DFT results

| formula | symmetry | system | theory | remark | result |
|---|---|---|---|---|---|
| LaPtSi2 | C2/c | Ge substituting for Si (3-fold site), 1 in 16 | SOGGA | - | density of states N(E) averaged over approximately E<sub>F</sub> ± 0.4 eV 0.373 states/eV per atom |
| MnFe7 | I4/mmm | (100) surface, 5.9 Å film | DFT-r2SCAN | - | magnetic moment 2.94 μB per atom |
| Au1 Ba1 Mg2 Si1 | #107 | - | DFT-PBEsol | - | E<sub>f</sub> -0.51 eV per atom |
| Au1 Bi1 La1 | #194 | palladium on the gold site (PdAu), substitution level 1/12 | r²SCAN+rVV10 | - | substitutional energy -0.12 eV |
| La1 Ni1 P2 Rh1 | #129 | (1 0 0) surface plane, thickness t = 6.1 Å | DFT-PBEsol | - | calculated E<sub>g</sub> 0.00 eV |
| stannite Cu<sub>2</sub>HgSiTe<sub>4</sub> | - | niobium on the copper site (NbCu), substitution level 1/8 | PBEsol+DMFT | - | highest long-lived on-site d-electron moment in the paramagnetic (PM) phase 0.972 μB; max. instantaneous d moment 1.826 μB |
| Au4 Sc1 | #87 | - | MACE-MPA-0 (machine-learned potential) | - | shear modulus (VRH average) 31.38 GPa; Hill-averaged Young's modulus 87.16 GPa; C11 158.8 GPa; C12 112.9 GPa; C13 118.6 GPa; C33 157.0 GPa |
| TiPdSi2 | P4/mmm | Ga substituting for Pd, 25% Ga | DFT-PBEsol | - | lattice constant a 3.961 Å; c lattice constant 3.550 Å; mean dopant-site bond length (CN = 12) 2.718 Å; volume change per atom 0.758 % |
| Ge1 Ti1 Y1 | #139 | (1 0 0) surface plane, thickness t = 6.0 Å | DFT-r2SCAN | - | calculated E<sub>g</sub> 0.00 eV |
| Nb1 O10 Ta2 V1 | #38 | - | DFT-HSE06 | - | calculated widest gap in the density of states around E<sub>F</sub> 3.364 eV; calculated HOMO-LUMO gap 3.364 eV |
| Al12Si | Im-3 | - | r²SCAN+D3(BJ) | doubtful | density of states N(E) averaged over approximately E<sub>F</sub> ± 0.4 eV 0.404 states/eV per atom |
| Al5 As1 P3 Sb1 | #160 | - | DFT-PBEsol | without LO-TO splitting | highest Γ-point phonon frequency 447 cm⁻¹ |
| Zr3PtNi2Zn3 | P31m | neutral Zr-on-Ni antisite, 27-atom cell, from the pure elements | PET-OMat-S (machine-learned potential) | - | defect formation energy 2.83 eV |
| La1 O8 Si2 Ta1 | #82 | neutral native silicon interstitial (Si<sub>i</sub>), 24-atom supercell, referenced to the pure elements | vdW-DF-C09 | doubtful: it includes the strain energy of another functional's geometry | defect formation energy 4.70 eV |
| As2 Ba1 Ir2 | #139 | (1 0 0) surface plane, thickness t = 8.1 Å | DFT-r2SCAN | - | density of states N(E) averaged over approximately E<sub>F</sub> ± 0.2 eV 0.308 states/eV per atom |
| Hg1 I4 Sn1 Tl2 | #12 | neutral native iodine interstitial (I<sub>i</sub>), supercell size: 24 atoms | DFT-HSE06 | - | calculated HOMO-LUMO gap 0.000 eV |
| Co1 Cu3 Pt2 Ti2 | #6 | - | EAM (force field) | - | volume per atom 13.5 Å³ per atom |
| Fe1 O3 Sr2 | #71 | neutral interstitial krypton atom (Kr<sub>i</sub>), supercell size: 30 atoms | DFT-HSE06 | doubtful: the cells may be in different spin or electronic states, so their differences needn't come from the stated change | calculated widest gap in the density of states around E<sub>F</sub> 1.290 eV; calculated HOMO-LUMO gap 1.290 eV; total spin moment m<sub>s</sub> of the cell 18 μB |
| Au5 Ta1 | #123 | - | r²SCAN-L | - | density of states N(E) averaged over approximately E<sub>F</sub> ± 0.4 eV 0.442 states/eV per atom |
| Bi3 Ga3 Sc10 | #189 | neutral interstitial oxygen atom (O<sub>i</sub>), 32-atom supercell, referenced to the pure elements | DFT-HSE06 | doubtful: it includes the strain energy of another functional's geometry | defect formation energy -5.54 eV |
| Zr4PtSi | P4/mcc | (101) surface, 4.2 Å film | DFT-r2SCAN | - | surface energy 1.86 J m⁻² |
| Pb2 S1 Se2 Sn1 | #44 | (0 1 0) surface plane, thickness t = 12.0 Å | MS-PBEl | - | calculated E<sub>g</sub> 1.18 eV |
| TiBi2 | Fddd | (010) surface, 10.1 Å film | HISS | - | density of states N(E) averaged over approximately E<sub>F</sub> ± 0.2 eV 0.480 states/eV per atom |
| Cr1 Mo2 N4 V1 | #156 | (11-20) surface plane, thickness t = 5.5 Å | DFT-r2SCAN | - | work function 4.08 eV |
| B1 W1 | #15 | - | r²SCAN+SOC | - | density of states N(E) averaged over approximately E<sub>F</sub> ± 0.4 eV 0.354 states/eV per atom |
| Nb5 Si3 | #69 | titanium on the silicon site (TiSi) (10-fold site), substitution level 1/12 | DFT-HSE06 | - | density of states N(E) averaged over approximately E<sub>F</sub> ± 0.4 eV 0.340 states/eV per atom |
| Al4 Co1 Ir1 Ni2 | #107 | neutral vacancy on the aluminum sublattice (VAl) (site 1 of 2), supercell size: 32 atoms | DFT-r2SCAN | - | density of states N(E) averaged over approximately E<sub>F</sub> ± 0.4 eV 0.462 states/eV per atom |
| TiSi2 | P3212 | Cd substituting for Ti, 1 in 9 | HSE03 | - | density of states N(E) averaged over approximately E<sub>F</sub> ± 0.4 eV 0.302 states/eV per atom |
| Ba1 Rh2 Zn1 | #166 | - | PET-OMat-S (machine-learned potential) | - | shear modulus (VRH average) 22.09 GPa; Hill-averaged Young's modulus 59.47 GPa; C11 155.9 GPa; C12 71.06 GPa; C13 19.92 GPa; C33 88.33 GPa |
| V2OF4 | P-1 | - | PBEsol+DMFT | - | highest long-lived on-site d-electron moment in the paramagnetic (PM) phase 1.960 μB; max. instantaneous d moment 2.129 μB |
| Al1 As4 Ga1 Sr3 | #8 | - | DFT (LDA) | - | density of states N(E) averaged over approximately E<sub>F</sub> ± 0.4 eV 0.070 states/eV per atom |
| Al1 Ir1 Ta1 Tc1 | #216 | - | rev-vdW-DF2 | - | density of states N(E) averaged over approximately E<sub>F</sub> ± 0.2 eV 0.047 states/eV per atom |